First-principles data

crystal; space group; case; experiment; method; remark; result
Sc5Ta2N5; I4/mmm; compare: mixture; -; LDA against the same mixture relaxed again; -; ΔE_LDA vs. competing-phase mixture 69 meV atom⁻¹
Al1 Ga1 Ge1 O5; P-1; -; -; r2SCAN+rVV10; -; theoretical min. direct gap 4.21 eV
Sc2HfTaRu4; R-3m; (11-23) surface; -; r2SCAN; -; work function Φ 3.68 eV
Ca2 O4 Sn1; Pbam; -; band gap 5.05 eV; HSE06; -; theoretical min. direct gap 4.62 eV
Ni2InSb; Pmma; -; -; r2SCAN+rVV10; -; "density ρ 8.71 g/cm^3; energy relative to the most stable decomposition products 45 meV atom⁻¹; E_coh 4.00 eV atom⁻¹; density of states at the Fermi energy 0.38 per eV per atom"
Ba3 N2 O12 Si6; P-3; -; -; r2SCAN0; -; "theoretical min. direct gap 7.71 eV; density ρ 4.23 g/cm^3; energy relative to the most stable decomposition products -14 meV atom⁻¹"
Ni6 O8 Ti1; Cmcm; -; -; HSE06; -; theoretical band-gap energy 4.24 eV
C2 Hf1 Nb2; Immm; -; -; r2SCAN; -; "shear modulus G 138 GPa; Young's modulus (Y) 341 GPa"
Bi2 Hg1 Sn1 (010); Pmmn; -; -; r2SCAN+rVV10; -; work function Φ 4.22 eV
Ag1 Ni1 O2; P1; -; -; a learned potential, on slabs that it relaxed and DFT didn't; -; "area-weighted surface energy of the Wulff shape (MLIP-relaxed slabs, no DFT relaxation) 0.61 J m-2; area fraction of the dominant facet family in the Wulff shape (MLIP-relaxed slabs, no DFT relaxation) 59 %; equilibrium morphology flatness from MLFF-optimised slabs without DFT re-optimisation 2.92; elongation of the equilibrium crystal shape from slabs relaxed with a machine-learned potential rather than DFT 1.04; ECS sphericity from MLFF-relaxed slabs without DFT relaxation 0.74"
F8 In1 Nb1 (001); P1; -; -; band alignment in G0W0 (on r2SCAN's bands); from the mean of two unlike faces; "G0W0 ionization potential 11.92 eV; G0W0 electron affinity 3.35 eV"
Bi3 K3 S8 Sn1; R-3m; -; -; r2SCAN+rVV10; -; "hydrogenic donor binding energy 23.3 meV; effective donor Bohr radius aD 15.2 angstrom; static dielectric constant for point-charge screening 21.1"
Pb2 Rh1 (100); I4/mcm; sites: 1; -; RPA, on RPBE's structures; -; "E_ads(O) from the RPA 0.62 eV; RPA adsorption energy of OH -0.02 eV; RPA adsorption energy of O relative to that of OH 0.65 eV"
In4 Ru1 Sr1 (001); Pmma; slab: large; -; RPBE; -; "DFT (RPBE) adsorption energy for H* -0.38 eV; energy of adsorption of CH3 (GGA-RPBE) 0.82 eV; relative adsorption energy Ead(H) − Ead(CH3) at the RPBE level -1.20 eV"
Al1 Li1 N4 Si2; Pc; -; -; HSE06; -; "theoretical min. direct gap 6.34 eV; density ρ 3.14 g/cm^3; energy relative to the most stable decomposition products 1 meV atom⁻¹"
Cu2HgTeI2; P31; -; -; HSE06; -; theoretical band-gap energy 1.83 eV